Calculated properties

Pd5Se2 (C2/c) by r²SCAN => elastic modulus c46 3.4 GPa
Rb2SiS3 (C2/m) by r2SCAN+rVV10 => elastic modulus c44 6.0 GPa, elastic modulus c55 13.4 GPa, elastic modulus c66 3.7 GPa, elastic modulus c15 7.1 GPa, elastic modulus c25 -0.1 GPa, elastic modulus c35 -0.3 GPa
Mg8IrPt2 (C2/m) by r²SCAN => elastic modulus c44 44.0 GPa, elastic modulus c55 13.4 GPa, elastic modulus c66 36.1 GPa, elastic modulus c15 -19.5 GPa, elastic modulus c25 0.2 GPa, elastic modulus c35 -0.1 GPa
Y2MgRu2 (Immm) by r²SCAN => elastic modulus c11 134 GPa, elastic modulus c12 74.2 GPa, elastic modulus c13 64.1 GPa, elastic modulus c22 155 GPa, elastic modulus c23 59.9 GPa, elastic modulus c33 121 GPa